Computed values

Hf2 S2 Se1 Te1 in P3m1 by DFT-PBE (remark: doubtful: it includes the strain energy of another functional's geometry) → ΔHf -1.2 eV atom⁻¹
CdSe in Fm-3m, started as rocksalt by revPBE+D3(BJ) → ΔHf -0.5 eV atom⁻¹ [lab value: CdSe (P63mc): formation enthalpy = -136.1 kJ/mol (298 K)]